DFT results

DFT-HSE06 run on full-Heusler TiFe₂Sn finished: calculated VBM–CBM gap = 1.63 eV
DFT-PBEsol run on delta-tantalum nitride finished: electronic density of states near the Fermi level (within about 0.2 eV) = 0.408 states/eV per atom, mean Fermi velocity ⟨v_F⟩ = 9.952 10⁵ m/s
LDA (VWN) run on tetragonal Sc₃CoPt₂ intermetallic (P4/mmm), at a pressure of 8 GPa finished: electronic density of states near the Fermi level (within about 0.2 eV) = 0.647 states/eV per atom, spin polarisation in the vicinity of the Fermi level = -3.69 %
OFR2 run on tetragonal Zr₄NiCu intermetallic (I422) finished: formation energy from the elements = -0.22 eV/atom
DFT-r2SCAN run on monoclinic potassium thallium indium chloride KTlIn₂Cl₄ (P2/m) finished: VRH shear modulus G = 6.39 GPa, Young's modulus (Voigt–Reuss–Hill average) = 17.42 GPa, Poisson's ratio (Voigt–Reuss–Hill average) = 0.363, v_L (polycrystal) = 2.750 km s⁻¹, transverse sound velocity v_t of the polycrystalline aggregate = 1.274 km s⁻¹
DFT (LDA) run on orthorhombic lithium magnesium chloride Li₂MgCl₄ (Cmmm) finished: calculated VBM–CBM gap = 5.86 eV
r2SCAN+SOC run on SrNiO3 (Pm-3m) (remark: doubtful) finished: net magnetization = 0.27 Bohr magnetons per atom
SCAN0 run on C5H8BrIN2OS (P-1) finished: calculated minimum vertical band gap = 4.357 eV
rVV10 run on C16H10CdN4O2 (P-1) finished: electron effective mass m* = 4.12 m0
DFT-HSE06 run on tetragonal VRh intermetallic (P4/mmm) finished: elastic stiffness constant C13 = 188.3 GPa, elastic stiffness constant C33 = 434.4 GPa, elastic stiffness constant C44 = 110.4 GPa, Poisson's ratio (Voigt–Reuss–Hill average) = 0.338, v_L (polycrystal) = 6.396 km s⁻¹, transverse sound velocity v_t of the polycrystalline aggregate = 3.162 km s⁻¹
r2SCAN+D3(BJ)-ATM run on BaOsF6 (R-3m) (remark: doubtful) finished: electron effective mass m* = 7.06 m0
DFT-PBE run on W3NiB3 (Cmcm) finished: formation energy from the elements = -0.42 eV/atom